Computed values

12.5 cat.% Gd + 6.25 cat.% Ce co-doped tetragonal HfO2 (P42/nmc) with compensating O vacancies on 3.12% of O sites, 0 GPa, Hf26Gd4Ce2O62 quasirandom supercell, single configuration by DFT-LDA (remark: not checked against measurements; the tetragonal cell is distorted, and is tetragonal only on average; 4f levels left out) -> calculated bandgap energy (counting any defect levels) 1.90 eV
HfO2 in the polar orthorhombic Pca2_1 phase, (001) film, biaxial in-plane strain of +2% by r2SCAN+rVV10 (remark: not checked against measurements) -> calculated bandgap energy 4.97 eV